Computed values

compound; system; functional; remark; result
Ga-Zn-O in the amorphous phase (Ga:Zn at. ratio 5:1); Ga atom (bonded to 6 O at 1.97 to 2.20 Å), quenched, defect-free, sample ID 3; r2SCAN with semicore states; "such values missed their lab check; a learned potential made the glass"; nuclear quadrupole coupling constant C_Q of ⁷¹Ga -9.1 MHz
amorphous 2:3:1 indium-gallium-zinc oxide; "Ga atom (bonded to 4 O; 3.22 Å from the defect) at interstitial H (charge +1; as a hydroxyl; nearest metals Ga at 2.5 Å, In at 2.6 Å, In at 2.8 Å, In at 2.8 Å and In at 3.1 Å)"; HSE06 on r2SCAN geometries; "such values missed their lab check; a learned potential made the glass"; nuclear quadrupole coupling constant C_Q of ⁷¹Ga 15.4 MHz
In-Ga-O in the amorphous phase (In:Ga at. ratio 1:5); "Ga atom (bonded to 5 O; 3.45 Å from the defect) at an O vacancy holding one H (charge +1; as H on metal; the missing O was bonded to 1 In and 2 Ga; nearest metals Ga at 2.0 Å, In at 2.1 Å, Ga at 3.0 Å, Ga at 3.1 Å and Ga at 3.6 Å)"; HSE06 on r2SCAN geometries; "such values missed their lab check; a learned potential made the glass"; nuclear quadrupole coupling constant C_Q of ⁷¹Ga 12.8 MHz
amorphous Ga-Zn oxide (Ga:Zn = 2:1); "Ga atom (bonded to 4 O; 3.90 Å from the defect) at interstitial H (charge +1; as a hydroxyl; nearest metals Ga at 2.4 Å, Zn at 2.5 Å, Zn at 2.6 Å, Ga at 2.8 Å and Ga at 3.1 Å)"; DFT-r2SCAN; "such values missed their lab check; a learned potential made the glass"; "nuclear quadrupole coupling constant C_Q of ⁷¹Ga -12.2 MHz; electric-field-gradient (EFG) asymmetry η 0.57"
amorphous 10:1:1 indium-gallium-zinc oxide; "Ga atom (bonded to 6 O; to 5 O without the defect; 2.84 Å from the defect) at interstitial H (charge -1; as a hydroxyl; nearest metals In at 2.5 Å, In at 2.7 Å, In at 2.8 Å, Ga at 2.8 Å and Ga at 2.9 Å)"; DFT-r2SCAN; "such values missed their lab check; a learned potential made the glass; it may ionize in a larger cell; metals trap two of the electrons, and in HSE06 such forms are almost never as stable as charge +1"; "nuclear quadrupole coupling constant C_Q of ⁷¹Ga 19.1 MHz; electric-field-gradient (EFG) asymmetry η 0.54"
amorphous 2:1:1 indium-gallium-zinc oxide; "Ga atom (neighbours O at 1.86, 1.91, 1.96 and 1.97 Å; H at 1.79 Å; nearest metal Zn at 2.88 Å; 1.7 Å from the defect) at an O vacancy holding two H (charge +2; as one H on metal and a hydroxyl; the missing O was bonded to 1 In, 2 Ga and 1 Zn; nearest metals Ga at 1.7 Å, Zn at 2.0 Å, In at 2.2 Å, Ga at 2.9 Å and In at 3.8 Å)"; DFT-r2SCAN; "such values missed their lab check; a learned potential made the glass"; "nuclear quadrupole coupling constant C_Q of ⁷¹Ga 28.1 MHz; electric-field-gradient (EFG) asymmetry η 0.06"
underdense amorphous InGaZnO4 of density 5.53 g/cm³; "Ga atom (bonded to 4 O; 2.77 Å from the defect) at interstitial H (charge -1; as H on metal; nearest metals Ga at 1.5 Å, Ga at 2.7 Å, Ga at 2.8 Å, Ga at 3.2 Å and Zn at 3.3 Å)"; HSE06 on r2SCAN geometries; "such values missed their lab check; a learned potential made the glass; usually not the lowest form at this charge; includes a lasting rearrangement of the glass"; nuclear quadrupole coupling constant C_Q of ⁷¹Ga 17.8 MHz
amorphous In-Ga-Zn oxide (In:Ga:Zn = 1:4:1); "Ga atom (neighbours O at 1.82, 1.86, 1.89 and 1.94 Å; nearest metal In at 3.01 Å; 1.73 Å from the defect) at an O vacancy (charge +2; the missing O was bonded to 3 Ga; nearest metals Ga at 1.7 Å, Ga at 2.3 Å, Ga at 2.3 Å, Ga at 3.4 Å and Ga at 3.6 Å)"; LAK on r2SCAN geometries; "such values missed their lab check; a learned potential made the glass"; "nuclear quadrupole coupling constant C_Q of ⁷¹Ga 24.4 MHz; electric-field-gradient (EFG) asymmetry η 0.70"
amorphous 1:3:2 indium-gallium-zinc oxide; "Ga atom (bonded to 4 O; 3.05 Å from the defect) at an O vacancy with one H 3.6 Å away (charge -1; as H on metal; the missing O was bonded to 1 Ga and 3 Zn; the metals nearest to the vacant site are Zn at 1.2 Å, Ga at 1.6 Å, Zn at 2.4 Å, Ga at 3.0 Å and Ga at 3.5 Å)"; LAK on r2SCAN geometries; "such values missed their lab check; a learned potential made the glass; metals trap two of the electrons, and in HSE06 such forms are almost never as stable as charge +1"; nuclear quadrupole coupling constant C_Q of ⁷¹Ga -18.3 MHz
amorphous In-Ga-Zn oxide (In:Ga:Zn = 3:2:1); Ga atom (bonded to 5 O at 1.88 to 2.00 Å), defect-free, quenched sample 8; r2SCAN with semicore states; "such values missed their lab check; a learned potential made the glass"; nuclear quadrupole coupling constant C_Q of ⁷¹Ga 8.9 MHz
In-Ga-O in the amorphous phase (In:Ga at. ratio 2:1); "Ga atom (bonded to 5 O; 3.23 Å from the defect) at interstitial H (charge -1; as a hydroxyl; nearest metals In at 2.4 Å, Ga at 2.4 Å, In at 2.6 Å, In at 2.6 Å and In at 3.1 Å)"; LAK on r2SCAN geometries; "such values missed their lab check; a learned potential made the glass; metals trap two of the electrons, and in HSE06 such forms are almost never as stable as charge +1; includes a lasting rearrangement of the glass"; nuclear quadrupole coupling constant C_Q of ⁷¹Ga 6.8 MHz
In-Ga-O in the amorphous phase (In:Ga at. ratio 1:2); "Ga atom (bonded to 5 O; 2.95 Å from the defect) at an O vacancy with one H 3.4 Å away (charge +1; as H on metal; the missing O was bonded to 1 In and 3 Ga; the metals nearest to the vacant site are Ga at 1.8 Å, Ga at 2.0 Å, Ga at 2.2 Å, In at 2.7 Å and Ga at 3.3 Å)"; HSE06 on r2SCAN geometries; "such values missed their lab check; a learned potential made the glass"; nuclear quadrupole coupling constant C_Q of ⁷¹Ga 11.6 MHz
amorphous In-Ga-Zn oxide (In:Ga:Zn = 1:1:2); "Ga atom (neighbours O at 1.82, 1.83, 1.84 and 1.98 Å; nearest metal Ga at 2.78 Å; 1.79 Å from the defect) at an O vacancy (charge +2; the missing O was bonded to 1 In and 2 Ga; nearest metals Ga at 1.8 Å, In at 2.4 Å, Ga at 2.7 Å, Ga at 3.2 Å and In at 3.6 Å)"; LAK on r2SCAN geometries; "such values missed their lab check; a learned potential made the glass"; "nuclear quadrupole coupling constant C_Q of ⁷¹Ga 27.5 MHz; electric-field-gradient (EFG) asymmetry η 0.41"
amorphous Ga-Zn oxide (Ga:Zn = 1:2); "Ga atom (bonded to 4 O; 3.05 Å from the defect) at an O vacancy with one H 3.9 Å away (charge -1; as H on metal; the missing O was bonded to 1 Ga and 3 Zn; the metals nearest to the vacant site are Zn at 1.5 Å, Zn at 1.6 Å, Zn at 1.8 Å, Zn at 2.0 Å and Zn at 3.3 Å)"; HSE06 on r2SCAN geometries; "such values missed their lab check; a learned potential made the glass; metals trap two of the electrons, and in HSE06 such forms are almost never as stable as charge +1"; nuclear quadrupole coupling constant C_Q of ⁷¹Ga 18.1 MHz
Ga-Zn-O in the amorphous phase (Ga:Zn at. ratio 1:1); Ga atom (bonded to 4 O at 1.84 to 1.87 Å) (the lower in coupling of 2 such), quenched, defect-free, sample ID 6; r2SCAN with semicore states; "such values missed their lab check; a learned potential made the glass"; nuclear quadrupole coupling constant C_Q of ⁷¹Ga -12.0 MHz
non-crystalline Ga2O3; "Ga atom (bonded to 5 O; 3.42 Å from the defect) at interstitial H (charge -1; as a hydroxyl; nearest metals Ga at 2.4 Å, Ga at 2.4 Å, Ga at 2.9 Å, Ga at 3.3 Å and Ga at 3.4 Å)"; HSE06 on r2SCAN geometries; "such values missed their lab check; a learned potential made the glass; metals trap two of the electrons; includes a lasting rearrangement of the glass; the sign means little, as η is near 1"; nuclear quadrupole coupling constant C_Q of ⁷¹Ga 18.1 MHz
amorphous 1:1:4 indium-gallium-zinc oxide; "Ga atom (bonded to 4 O; 3.49 Å from the defect) at an O vacancy (charge 0; the missing O was bonded to 3 Zn; nearest metals Zn at 1.6 Å, Zn at 1.7 Å, Zn at 2.1 Å, Zn at 3.0 Å and Zn at 3.0 Å)"; DFT-r2SCAN; "such values missed their lab check; a learned potential made the glass"; "nuclear quadrupole coupling constant C_Q of ⁷¹Ga -12.0 MHz; electric-field-gradient (EFG) asymmetry η 0.65"
amorphous In-Ga-Zn oxide (In:Ga:Zn = 2:1:2); "Ga atom (bonded to 5 O; 3.75 Å from the defect) at an O vacancy (charge 0; the missing O was bonded to 2 In and 1 Zn; nearest metals In at 1.9 Å, Zn at 2.3 Å, Zn at 2.6 Å, In at 2.7 Å and Zn at 3.2 Å)"; DFT-r2SCAN; "such values missed their lab check; a learned potential made the glass; it may ionize in a larger cell"; "nuclear quadrupole coupling constant C_Q of ⁷¹Ga 21.4 MHz; electric-field-gradient (EFG) asymmetry η 0.66"
In-Ga-O in the amorphous phase (In:Ga at. ratio 1:1); "Ga atom (bonded to 4 O; 3.45 Å from the defect) at an O vacancy holding one H (charge +1; as H on metal; the missing O was bonded to 2 In and 2 Ga; nearest metals Ga at 2.1 Å, In at 2.2 Å, Ga at 2.4 Å, In at 2.9 Å and In at 3.4 Å)"; DFT-r2SCAN; "such values missed their lab check; a learned potential made the glass; the structure isn't a minimum in HSE06"; "nuclear quadrupole coupling constant C_Q of ⁷¹Ga -20.2 MHz; electric-field-gradient (EFG) asymmetry η 0.64"
amorphous 1:2:1 indium-gallium-zinc oxide; Ga atom (bonded to 4 O at 1.80 to 1.89 Å) (the lower in coupling of 2 such), quenched, defect-free, sample ID 5; LAK on r2SCAN geometries; "such values missed their lab check; a learned potential made the glass"; nuclear quadrupole coupling constant C_Q of ⁷¹Ga 17.5 MHz
amorphous 2:1:3 indium-gallium-zinc oxide; "Ga atom (bonded to 4 O; 1.94 Å from the defect) at an O vacancy (charge +2; the missing O was bonded to 2 Ga and 2 Zn; nearest metals Ga at 1.9 Å, Zn at 2.4 Å, Ga at 2.4 Å, Zn at 2.5 Å and Zn at 3.6 Å)"; LAK on r2SCAN geometries; "such values missed their lab check; a learned potential made the glass; includes a lasting rearrangement of the glass"; nuclear quadrupole coupling constant C_Q of ⁷¹Ga 27.0 MHz
amorphous In-Ga-Zn oxide (In:Ga:Zn = 1:3:6); "Ga atom (bonded to 4 O; 3.67 Å from the defect) at an O vacancy (charge 0; the missing O was bonded to 2 Ga and 2 Zn; nearest metals Ga at 1.5 Å, Zn at 1.6 Å, Zn at 2.3 Å, Ga at 2.7 Å and Ga at 3.5 Å)"; DFT-r2SCAN; "such values missed their lab check; a learned potential made the glass; the sign means little, as η is near 1"; "nuclear quadrupole coupling constant C_Q of ⁷¹Ga 16.4 MHz; electric-field-gradient (EFG) asymmetry η 0.99"
amorphous In-Ga-Zn oxide (In:Ga:Zn = 4:1:1); "Ga atom (bonded to 4 O; 3.16 Å from the defect) at an O vacancy holding two H (charge 0; as two H on metals; the missing O was bonded to 4 In; nearest metals In at 2.1 Å, In at 2.2 Å, In at 2.3 Å, In at 2.4 Å and Ga at 3.2 Å)"; DFT-r2SCAN; "such values missed their lab check; a learned potential made the glass"; "nuclear quadrupole coupling constant C_Q of ⁷¹Ga 7.0 MHz; electric-field-gradient (EFG) asymmetry η 0.23"